Computed values

crystal, system, theory, remark, ZPE correction to the activation energy [eV], frequency factor at 300 °C [s⁻¹]
outward O diffusion at stepped Ir(211), "adsorbate density 5.5 O nm⁻² (4/cell), subsurface-to-surface path of the weakest-bound atom between its lowest-energy sites, initial depth up to 2.15 Å, remaining adsorbates on the surface", rev-vdW-DF2, "not checked against measurements; the highest saddle may be that of a move along the surface; rough, as the saddle is mainly a motion of other atoms; the saddle leads to a state with a displaced host atom", -0.05, 1.1e+13